First-principles data

L12 Pt3Fe (space group Pm-3m), neutral Pt vacancy, 32-atom cell, Fe-rich | revPBE (remark: doubtful: it includes the strain energy of another functional's geometry) | formation enthalpy 0.79 eV
CoSb3 (space group Im-3), neutral Sb vacancy, 32-atom cell, Sb-rich | DFT (r2SCAN) | formation enthalpy 2.91 eV
ordered Ge0.5Si2.5N4 (space group I-4), neutral Ge antisite on the Si site (site 1 of 2), 56-atom supercell, referenced to the pure elements | DFT (r2SCAN) | formation enthalpy 2.59 eV
SiGe (space group Imm2), neutral H interstitial, 32-atom cell, Ge-rich | PET-OMat-S (machine-learned potential) | formation enthalpy 0.98 eV
CaCo2P2 (space group I4/mmm), neutral Ca vacancy defect, 25-atom supercell, referenced to the pure elements | DFT (r2SCAN) | formation enthalpy 3.29 eV
ordered Sn0.2Si0.8C (space group Cm), neutral C vacancy defect (site 4 of 5), 30-atom supercell, referenced to the pure elements | DFT-PBEsol | formation enthalpy 4.34 eV
SnSiGe2 (space group I-42d), neutral Si-on-Ge antisite, under -3% of biaxial strain in the (001) plane, 32-atom cell, from the pure elements | DFT-PBEsol | formation enthalpy 0.05 eV
ordered W0.75Mo0.25Si2 (space group C2/m), neutral W vacancy defect (site 1 of 2), 36-atom supercell, referenced to the pure elements | DFT-PBE | formation enthalpy 2.92 eV
ordered Cd0.5Hg0.5Te (space group R3m), neutral Cd antisite on the Hg site, 28-atom supercell, referenced to the pure elements | MACE-MPA-0 (machine-learned potential) | formation enthalpy -0.60 eV
YAl3O6 (space group R3), neutral Y vacancy, 40-atom cell, from the pure elements | revTPSS (remark: doubtful: it includes the strain energy of another functional's geometry) | formation enthalpy 12.33 eV
NbS2TaTe2 (space group P-6m2), neutral native Nb interstitial, 24-atom supercell, referenced to the pure elements | PET-MAD-S 1.6 (machine-learned potential) (remark: doubtful: it includes the strain energy of another functional's geometry) | formation enthalpy -0.34 eV
ordered Sc0.8Al0.2N (space group C2/m), neutral native N interstitial, 30-atom supercell, referenced to the pure elements | DFT (LDA) (remark: doubtful: it includes the strain energy of another functional's geometry) | formation enthalpy 2.14 eV
Ge3N4 (space group I-43d), neutral Ge vacancy defect, 28-atom supercell, N-rich conditions | RPBE (remark: doubtful: it includes the strain energy of another functional's geometry) | formation enthalpy 7.46 eV
InO4ScZn (space group R3m), neutral Zn antisite on the In site, 28-atom supercell, referenced to the pure elements | DFT (LDA) | formation enthalpy 2.85 eV
CoGe2Pt3Si2 (space group Pm), neutral Pt antisite on the Co site, 32-atom supercell, referenced to the pure elements | SevenNet-l3i5 (machine-learned potential) | formation enthalpy -0.37 eV
IrSi (space group P213), neutral Ir vacancy, 32-atom cell, Ir-rich | PW91 (remark: doubtful: it includes the strain energy of another functional's geometry) | formation enthalpy 1.08 eV